1. tetragonal MgTiRh4Zn2 [I-4m2]: HSE (remark: doubtful: it includes the strain energy of another functional's geometry) total energy with respect to the P4/mmm configuration with 100% unlike-atom pairs 15.52 meV atom⁻¹